Simulation summary

compound; symmetry; theory; S 3p electron count per atom (filled states); band center ε_3p − E_VBM of occupied S states [eV]
RaS₃Sr₂; P3̄m1; r²SCAN+rVV10; 5.5; -0.95